Within r2SCAN-D4//ωB97X-D3(BJ), the gas-phase dissociation GeMe3(StBu) → GeMe2(StBu) + CH3 (remark: not checked against measurements) is found to have a bond dissociation energy at 0 K of 2.99 eV.
gaseous TeO2F2 (name: difluorodioxotellurium) was studied in ωB97M-V//ωB97X-D3(BJ), where its adiabatic electron affinity equals 3.38 eV.
the isolated neutral Li–Ar diatomic system (lowest state found, head-on (180° c.m. scattering), c.m. energies) was studied in scalar-relativistic r2SCAN (remark: not checked against measurements), where its distance of closest approach (at 1 eV) equals 1.824 Å, its distance of closest approach (at 3 eV) equals 1.545 Å, its distance of closest approach (at 10 eV) equals 1.247 Å, its distance of closest approach (at 30 eV) equals 0.960 Å, its distance of closest approach (at 100 eV) equals 0.625 Å and its distance of closest approach (at 300 eV) equals 0.4128 Å.
O_i in a-InGaZnO4 (quench rate 3 K/ps) (at a site where it rests at charge 0 as a peroxide ion, with O bonded to Zn at 1.97 Å, Ga at 2.11 Å, In at 2.29 Å, and O bonded to Zn at 2.08 Å, Zn at 2.14 Å) was studied in DD-PBE0 (remark: a learned potential made the glass; not checked against measurements, and a related check on crystals missed; one site in one model; includes a lasting rearrangement of the glass), where its transition level below conduction band (0/-2) equals 1.45 eV and its transition level above valence band (0/-2) equals 2.07 eV.
Within DFT (r2SCAN), an O vacancy filled by one H in amorphous Ga2O3 (site mean) (remark: a learned potential made the glass; not checked against measurements) is found to have a reaction energy per H of filling the vacancy from H2 gas (negative if favourable) (charge 0 when empty and +1 when filled, Fermi level at the conduction band minimum) of -0.06 eV and a reaction energy per H of filling the vacancy from H2 gas (negative if favourable) (charge +2 when empty and +1 when filled, Fermi level at the conduction band minimum) of -1.06 eV.
Within DFT (r2SCAN), rocksalt-structured AlN with 8.33% of its cation sites taken by B and 8.33% by Lu (fully relaxed Al40B4Lu4N48 supercell, one special quasi-random structure) (remark: not checked against measurements) is found to have a lattice constant a of 4.134 Å.
Within HSE06 + a hydrogenic model with r2SCAN's band mass, C on P's site in zinc-blende BP in F-43m (remark: not checked against measurements) is found to have a transition level above valence band (0/-1) of 0.10 eV and a transition level below conduction band (0/-1) of 1.86 eV.
the reaction Co(EtCp)2* + H* → Co(EtCp)* + EtCpH* on Al/Co-terminated CoAl(110) (EtCpH: 1-ethylcyclopentadiene) was studied in RPBE//rev-vdW-DF2 (remark: this method puts whole depositions too far uphill), where its reaction energy (each species adsorbed separately) equals -0.87 eV.